m-HfO₂, Nᵢ, total spin moment of 1 μB in the +2 charge state and 0 μB in the +1 charge state by HISS (remark: other motions may carry the capture; such barriers missed their lab check, and real ones can be far lower) -> electron capture barrier from Marcus theory (initial charge state +2) 0.42 eV
c-Si, Caᵢ, total spin moment of 1 μB in the +1 charge state and 2 μB in the 0 charge state by hybrid DFT (HSE06) (remark: the spin is unsure; depends on the cell's size; such barriers missed their lab check, and real ones can be far lower) -> electron capture barrier from Marcus theory (initial charge state +1) 0.01 eV